Calculations on Mn$_2$TiO$_4$ (manganese orthotitanate) (P4$_3$22, no. 95) with r2SCAN+U, Reuss's bound at 300 K yield a r2SCAN+U Reuss bulk modulus B$_R$ at 300 K of 149.8 GPa.